DFT results

At the PBE level, rhombohedral Cd2TiGeO6 (R3, no. 146) (+2% equibiaxial strain in (0001), other strain components zero) shows a strain-induced change in total energy of 11.24 meV per atom and a mean biaxial stress (tension positive) of 7.432 GPa.
According to GFN1-xTB (tight binding), a sheet of WS2 (+0.8% biaxial strain in its plane) has a strain-induced change in total energy of 1.628 meV per atom and an average in-plane stress σ2D (+ tensile, − compressive) of 1.080 N/m.
According to SevenNet-l3i5 (machine-learned potential), HfSnO4 (P21/c) (+3% uniaxial strain along [001], other dimensions held) has a strain-induced change in total energy of 9.725 meV per atom and an axial stress under uniaxial loading (tensile positive) of 8.032 GPa.
At the rev-vdW-DF2 level, orthorhombic Mo3WS8 (Imm2, no. 44) (+2% equibiaxial strain in (010), other strain components zero) shows a strain-induced change in total energy of 11.62 meV per atom and a mean biaxial stress (tension positive) of 5.211 GPa.
According to MACE-MPA-0 (machine-learned potential), Ni3Cu3Sn2 (Pm) (+1.5% uniaxial strain along [001]) has a strain-induced change in total energy of 1.108 meV per atom and an axial stress under uniaxial loading (tensile positive) of 1.681 GPa.
At the PET-OMat-S (machine-learned potential) level, a sheet of AlCl3 (-1% biaxial strain in its plane) shows a strain-induced change in total energy of 1.345 meV per atom and an average in-plane stress σ2D (+ tensile, − compressive) of -0.560 N/m.
According to PET-MAD-S 1.6 (machine-learned potential), γ-TaNO ([001], [010] shear strain component = +0.75%) has a strain-induced change in total energy of 0.115 meV per atom and a shear stress of 0.396 GPa.
According to PBE, GeSi5 (I-4m2) (-1.5% biaxial strain in the (110) plane) has a strain-induced change in total energy of 4.901 meV per atom and a mean biaxial stress (tension positive) of -2.516 GPa.